Simulation summary

Q: What does DFT (LDA) give for neutral Vac_{Cd} (site 5 of 8) in ordered CdS₀.₃₇₅Se₀.₆₂₅ (P3m1) (periodic cell with 48 atoms) (remark: doubtful)?
A: The total spin magnetic moment of the cell is 0.373 μ_B and the max. atomic spin moment ms is 0.130 μ_B.

Q: What does DFT (r2SCAN) give for a neutral C vacancy in RbAg3CdC6N6 (P312) (34-atom cell)?
A: The total spin magnetic moment of the cell is 2 μ_B.

Task: estimate the DFT-PBEsol result for Ni_{Al} (12-fold site) in NpAl₄ (C2/c) (substitution level 1/24) (remark: not the ground state; doubtful).
Answer: total spin magnetic moment of the cell 23.71 μ_B

Task: estimate the hybrid DFT (HSE06) result for Ir_{Al} in copper(II) aluminate spinel (dopant: Ir, 6.25%) (remark: doubtful).
Answer: total spin magnetic moment of the cell 4.001 μ_B and max. atomic spin moment ms 0.806 μ_B

Q: What does DFT (r2SCAN) give for neutral Clᵢ in SrBiO₂Cl (P2₁/m) (periodic cell with 30 atoms)?
A: The total spin magnetic moment of the cell is 1 μ_B and the max. atomic spin moment ms is 0.159 μ_B.

Task: estimate the Hartree-Fock result for C_{N} (site 3 of 7) in YSc₅InN₇ (Cm) (substitution level 1/28) (remark: doubtful: a missing or small moment may come from starting with too little spin, or none).
Answer: total spin magnetic moment of the cell 0.000 μ_B and max. atomic spin moment ms 0.000 μ_B

Q: What does TM give for Ru_{Lu} in LuVO₄ (lutetium vanadate) (C2/c) (substitution level 1/4)?
A: The total spin magnetic moment of the cell is 1 μ_B and the max. atomic spin moment ms is 0.798 μ_B.

Q: What does DFT-PBEsol give for As substituting for S (4-fold site) in MgMnBi2S4Br2 (C2/m) (1 in 12) (remark: not the ground state)?
A: The total spin magnetic moment of the cell is 14 μ_B and the max. atomic spin moment ms is 4.207 μ_B.

Q: What does optPBE-vdW give for W_{Cd} in wurtzite cadmium(II) sulfide (substitution level 1/18) (remark: doubtful)?
A: The total spin magnetic moment of the cell is 0.480 μ_B and the max. atomic spin moment ms is 0.279 μ_B.

Q: What does PBEsol+D3 give for Bi_{Te} (site 7 of 8) in MgCd₆HgTe₈ (Pm) (substitution level 1/16) (remark: doubtful: the moment doesn't fit the electron count, so bands are partly filled on this k-mesh)?
A: The total spin magnetic moment of the cell is 0.556 μ_B and the max. atomic spin moment ms is 0.236 μ_B.

Q: What does DFT-PBEsol give for Li_{Si} in stishovite (silicon dioxide) (P4₂/mnm) (substitution level 1/8) (remark: doubtful: the moment doesn't fit the electron count, so bands are partly filled on this k-mesh)?
A: The total spin magnetic moment of the cell is 1.932 μ_B and the max. atomic spin moment ms is 0.233 μ_B.

Task: estimate the DFT (r2SCAN) result for Te_{Cl} (site 1 of 2) in Cs₄AuHCl₂ (P2/m) (substitution level 1/8).
Answer: total spin magnetic moment of the cell 1 μ_B and max. atomic spin moment ms 0.757 μ_B